r2SCAN+rVV10 run on Cu₂O(100) with bridging OH at an areal density of 5.6/nm², standing in for copper's native oxide, full inhibitor layer of bis(dimethylamino)dimethylsilane (bound by SiMe2(NMe2)2 + H* → SiC4H12N* + C2H7N), 1.43 nm² periodic slab, molecular surface concentration 1.4 nm⁻² finished: mean d(Si-O) of the bonds to the surface = 1.64 Å, mean q_B of the largest adsorbed fragment of each molecule = 0.84 e, dipole moment change per cell with respect to the uninhibited surface (positive end outward = positive) = 0.35 e Å
r2SCAN-D4//ωB97X-D3(BJ) run on gas-phase dissociative electron attachment e⁻ + AlMe2(NMe3) → AlMe(NMe3) + CH3⁻ (remark: not checked against measurements) finished: reaction threshold energy from thermochemistry at 0 K = 2.55 eV
r2SCAN+rVV10//rev-vdW-DF2 run on the reaction Zn(C2H5)* → Zn* + C2H5* on Ni(111) (remark: the same calculation in rev-vdW-DF2 missed its lab check) finished: E_TS − E_IS, with the adsorbed reactant as initial state = 0.70 eV
DFT (r2SCAN) run on AuBiCa in P6₃mc, #186, r2SCAN-optimized geometry (remark: without dispersion, so weakly bound layers or chains may lie too far apart; its Fermi surface is small, so slight doping could change this greatly) finished: mean Fermi velocity v_F = 6.40 ×10⁵ m/s
rev-vdW-DF2 run on bond scission of adsorbed BHBr that gives BH* and Br* on tungsten (110) (remark: this method missed its lab check) finished: E_TS − E_IS, with the adsorbed reactant as initial state = 0.20 eV
DFT (r2SCAN) run on amorphous-phase Ga₂O₃, Ga atom (bonded to 6 O; to 5 O without the defect; 3.68 Å from the defect) at an O vacancy (charge +2; the missing O was bonded to 3 Ga; nearest metals Ga at 1.7 Å, Ga at 2.0 Å, Ga at 2.0 Å, Ga at 3.0 Å and Ga at 3.5 Å) (remark: such values missed their lab check; a learned potential made the glass; includes a lasting rearrangement of the glass) finished: ⁷¹Ga C_Q = -24.0 MHz, η_Q = 0.40
HSE06 on r2SCAN geometries run on InGaZnO₄ (amorphous, low density, 5.53 g/cm³), O atom (bonded to 1 In and 2 Ga; 3.11 Å from the defect) at an O vacancy holding one H (charge -1; as H on metal; the missing O was bonded to 1 In and 2 Ga; nearest metals Ga at 1.6 Å, In at 2.3 Å, Ga at 2.6 Å, Zn at 3.5 Å and Ga at 3.5 Å) (remark: such values missed their lab check; a learned potential made the glass; metals trap two of the electrons, and in HSE06 such forms are almost never as stable as charge +1; includes a lasting rearrangement of the glass) finished: ¹⁷O quadrupole coupling C_Q (eQV_zz/h) = 3.31 MHz
r2SCAN+rVV10//rev-vdW-DF2 run on surface reaction AlBrI₃_ads → AlI₃_ads + Br_ads on Al₃Sc(111), Al/Sc termination (remark: the same calculation in rev-vdW-DF2 missed its lab check; a lower path, on which other bonds change too, may exist) finished: E_TS − E_IS, with the adsorbed reactant as initial state = 0.97 eV
ωB97M-V//ωB97X-D3(BJ) run on gaseous Ni(OH)(acac), name: (acetylacetonato)(hydroxo)nickel (remark: a ground state's spin is unsure; spin-contaminated) finished: cation relaxation energy (E_relaxed − E_neutral geometry) = -0.37 eV
DFT (r2SCAN) run on Ga-Zn-O in the amorphous phase (Ga:Zn at. ratio 1:1), O atom (neighbours Ga at 1.90 Å (which has 4 O), Zn at 1.95 Å (3 O), Zn at 2.03 Å (4 O), Zn at 2.14 Å (4 O); 3.86 Å from the defect) at an O vacancy holding one H (charge 0; as H on metal; the missing O was bonded to 2 Ga and 1 Zn; nearest metals Ga at 1.6 Å, Ga at 1.9 Å, Zn at 2.5 Å, Zn at 3.0 Å and Zn at 3.3 Å) (remark: a learned potential made the glass; this form is never the stable one in HSE06) finished: atomic s spin population ρ_s in the PAW sphere = 0.003 electrons, atomic p spin population (PAW sphere) = 0.044 electrons
ωB97M-V//ωB97X-D3(BJ) run on gas-phase reaction between MoOF₄ and SiH₃ yielding MoOF₃ and SiH₃F by abstraction (remark: this method missed its lab check on transition metals' reaction enthalpies) finished: reaction enthalpy ΔH_r (298 K) = -215.0 kJ/mol, reaction Gibbs free energy (T = 100 °C, p = 1 bar) = -227.7 kJ/mol, reaction Gibbs free energy (T = 200 °C, p = 1 bar) = -230.5 kJ/mol, reaction Gibbs free energy (T = 300 °C, p = 1 bar) = -233.2 kJ/mol, reaction Gibbs free energy (T = 400 °C, p = 1 bar) = -235.7 kJ/mol
HSE06 on r2SCAN+rVV10 geometries run on In-doped wurtzite GaN with In on 33.3% of cation sites, (0001) film, ε_xx = ε_yy = 0%, single SQS cell (Ga₃₂In₁₆N₄₈), lowest unconstrained switching pathway found, 48 f.u. switched finished: computed energy gap (at the transition state) = 2.13 eV